DFT results

1. RhY (P63/mmc): rev-vdW-DF2 density of states within about 0.4 eV of the Fermi energy 0.426 states/eV per atom
2. delafossite AgAlO2 (R-3m): mBJ average electron effective mass 0.56 m_e
3. Am2O2BrCl (P4mm), superlattice period 1 + 1: TM (remark: doubtful) computed energy band gap 0.00 eV
4. Ta2NiRh (Pmm2), 1 + 1 superlattice: HSE06 V/N 15.0 Å³ per atom
5. AlInGaScN4 (Pm), superlattice period 1 + 1: WC median ħω of optical transitions 6.020 eV
6. Co2Zn2SnGe (Cm), 2 + 2 superlattice: MACE-MPA-0 (machine-learned potential) heat of formation -0.09 eV per atom
7. CoPtCu (C2/m): PBEsol density of states within about 0.4 eV of the Fermi energy 1.059 states/eV per atom, electron spin polarization in an energy window around EF -61.50 %, maximum site-projected spin moment 1.728 μB
8. Pd2Ti2SiGe (Pmc21), superlattice period 4 + 4: r2SCAN V/N 15.1 Å³ per atom